{"compound": "NaSr4O4F", "space_group": "I4/m", "method": "PBEsol", "mass density [g/cm3]": 4.62}
{"compound": "PtSb₃₂O₄₇", "space_group": "P1, No. 1", "method": "r²SCANh", "mass density [g/cm3]": 5.81}
{"compound": "MgCd3S4", "space_group": "P-43m", "method": "r²SCAN+rVV10", "mass density [g/cm3]": 4.18, "energy relative to competing phases [meV per atom]": 17, "cohesive energy per atom [eV per atom]": 3.25}
{"compound": "Mg2Sn7Te10", "space_group": "P4/mmm", "method": "r²SCAN+rVV10", "mass density [g/cm3]": 6.06, "cohesive energy per atom [eV per atom]": 3.14, "total DOS at the Fermi energy [per eV per atom]": 0.372}
{"compound": "Ir4GaGe3", "space_group": "Pm", "method": "PBEsol", "mass density [g/cm3]": 14.16, "total DOS at the Fermi energy [per eV per atom]": 0.54}
{"compound": "KSnIBr₂", "space_group": "Pnma, No. 62", "method": "r2SCAN", "mass density [g/cm3]": 3.88, "energy relative to competing phases [meV per atom]": 15, "cohesive energy per atom [eV per atom]": 2.80}
{"compound": "lanthanum selenide La₅Se₇", "space_group": "C2/m, No. 12", "method": "r2SCAN", "mass density [g/cm3]": 5.67, "energy relative to competing phases [meV per atom]": 22, "cohesive energy per atom [eV per atom]": 5.42, "total DOS at the Fermi energy [per eV per atom]": 0.16}
{"compound": "Ba₂Zn(BO₃)F₃", "space_group": "R3m, No. 160", "method": "r2SCAN", "mass density [g/cm3]": 5.59, "cohesive energy per atom [eV per atom]": 5.41}
{"compound": "ScZrTe4", "space_group": "P2/m", "method": "r2SCAN", "mass density [g/cm3]": 5.64, "energy relative to competing phases [meV per atom]": 60, "cohesive energy per atom [eV per atom]": 4.21, "total DOS at the Fermi energy [per eV per atom]": 0.36}
{"compound": "lithium tin fluoride LiSn₂F₉", "space_group": "P-3c1, No. 165", "method": "r2SCAN", "mass density [g/cm3]": 4.46, "energy relative to competing phases [meV per atom]": -12, "cohesive energy per atom [eV per atom]": 4.11}
{"compound": "ScSbO3", "space_group": "R3m", "method": "r2SCAN", "mass density [g/cm3]": 4.82, "energy relative to competing phases [meV per atom]": 67, "cohesive energy per atom [eV per atom]": 5.58}
{"compound": "MoTe₂O₇", "space_group": "P2₁/c, No. 14", "method": "r²SCAN+rVV10", "mass density [g/cm3]": 5.34, "energy relative to competing phases [meV per atom]": 22, "cohesive energy per atom [eV per atom]": 4.59}
{"compound": "Bi4Te5", "space_group": "C2/m", "method": "r²SCAN+rVV10", "mass density [g/cm3]": 6.78, "energy relative to competing phases [meV per atom]": 75, "cohesive energy per atom [eV per atom]": 2.70}
{"compound": "NaTl₃Ag₂Mg₂Hg₂S₁₀", "space_group": "C222, No. 21", "method": "r2SCAN", "mass density [g/cm3]": 5.28, "cohesive energy per atom [eV per atom]": 2.93}
{"compound": "tantalum manganese silicide TaMn₆Si₆", "space_group": "P6/mmm, No. 191", "method": "r2SCAN", "mass density [g/cm3]": 6.87, "energy relative to competing phases [meV per atom]": 40, "cohesive energy per atom [eV per atom]": 4.61, "total DOS at the Fermi energy [per eV per atom]": 0.31}
{"compound": "intermetallic PtBi", "space_group": "Pmma, No. 51", "method": "optB86b-vdW", "mass density [g/cm3]": 14.57, "energy relative to competing phases [meV per atom]": 81, "total DOS at the Fermi energy [per eV per atom]": 0.58}
{"compound": "Li4Ca4Sb3As", "space_group": "Pm", "method": "r²SCAN+rVV10", "mass density [g/cm3]": 3.74, "energy relative to competing phases [meV per atom]": 13, "cohesive energy per atom [eV per atom]": 3.36}
{"compound": "aluminum vanadium oxide Al₃VO₆", "space_group": "P2₁/m, No. 11", "method": "r²SCAN+U", "mass density [g/cm3]": 3.84, "energy relative to competing phases [meV per atom]": 28}
{"compound": "O1-CoO2", "space_group": "P-3m1", "method": "r²SCAN+U+rVV10", "mass density [g/cm3]": 5.11}
{"compound": "intermetallic CaLa₂Cu₂Zn₄", "space_group": "Cmmm, No. 65", "method": "PBEsol", "mass density [g/cm3]": 6.24, "energy relative to competing phases [meV per atom]": 34, "total DOS at the Fermi energy [per eV per atom]": 0.70}
{"compound": "AlSn3I5Cl4", "space_group": "P-3", "method": "r2SCAN", "mass density [g/cm3]": 3.79, "energy relative to competing phases [meV per atom]": 47, "cohesive energy per atom [eV per atom]": 2.86}
{"compound": "aluminum sulfide Al₂S₃", "space_group": "P321, No. 150", "method": "vdW-DF3-opt2", "mass density [g/cm3]": 2.45, "energy relative to competing phases [meV per atom]": 53, "measured": "Al2S3 (phase not stated): density 2.33 g/cm³ (single crystal, X-ray density, X-ray diffraction)"}
{"compound": "lutetium carbide Lu₃C₂", "space_group": "C2/m, No. 12", "method": "r2SCAN", "mass density [g/cm3]": 9.93, "energy relative to competing phases [meV per atom]": 15, "cohesive energy per atom [eV per atom]": 6.13, "total DOS at the Fermi energy [per eV per atom]": 0.15}
{"compound": "barium copper thorium sulfide BaCu₂ThS₄", "space_group": "C2/m, No. 12", "method": "r2SCAN", "mass density [g/cm3]": 5.45, "energy relative to competing phases [meV per atom]": 14, "cohesive energy per atom [eV per atom]": 5.04}
{"compound": "intermetallic Rh₄Be₃", "space_group": "I4/mmm, No. 139", "method": "LDA", "mass density [g/cm3]": 9.80, "total DOS at the Fermi energy [per eV per atom]": 0.71}
{"compound": "akimotoite (MgSiO₃)", "method": "r2SCAN", "mass density [g/cm3]": 3.81, "energy relative to competing phases [meV per atom]": 111, "cohesive energy per atom [eV per atom]": 5.92, "measured": "density 3.8 g/cm³ (akimotoite)"}
{"compound": "hexagonal YGaO3", "space_group": "P63cm", "method": "r²SCAN+rVV10", "mass density [g/cm3]": 5.63, "energy relative to competing phases [meV per atom]": 39, "cohesive energy per atom [eV per atom]": 6.24}
{"compound": "perovskite KMgF₃", "method": "r²SCAN+rVV10", "mass density [g/cm3]": 3.23, "cohesive energy per atom [eV per atom]": 4.70, "measured": "density 3.15 g/cm³ (perovskite, single crystal, 293 K, bulk density)"}
{"compound": "yttrium platinum antimonide Y₂PtSb₂", "space_group": "R3m, No. 160", "method": "r2SCAN", "mass density [g/cm3]": 7.67, "energy relative to competing phases [meV per atom]": 48, "cohesive energy per atom [eV per atom]": 5.13, "total DOS at the Fermi energy [per eV per atom]": 0.10}
{"compound": "zirconium tin nitride Zr₅Sn₄N₃", "space_group": "P-3m1, No. 164", "method": "r2SCAN", "mass density [g/cm3]": 7.64, "energy relative to competing phases [meV per atom]": 141, "cohesive energy per atom [eV per atom]": 5.71, "total DOS at the Fermi energy [per eV per atom]": 0.26}
{"compound": "Cd13TeS12", "space_group": "R-3", "method": "r²SCAN+rVV10", "mass density [g/cm3]": 6.12, "energy relative to competing phases [meV per atom]": 60, "cohesive energy per atom [eV per atom]": 2.89}
{"compound": "Ni2PtSi6", "space_group": "Immm", "method": "r2SCAN", "mass density [g/cm3]": 6.32, "cohesive energy per atom [eV per atom]": 5.14, "total DOS at the Fermi energy [per eV per atom]": 0.273}